Simulation summary

formula	method	remark	Ge 3d5/2 binding energy (interior line, about 4 Å deep, referenced to the vacuum level, calibrated to one measured line) [eV]
bare Ge(111), with adatoms and rest atoms (2×2)	HSE06 ΔSCF on r2SCAN+rVV10 geometries	the real surface's full reconstruction is left out; a 3p hole stands in for the 3d one	33.83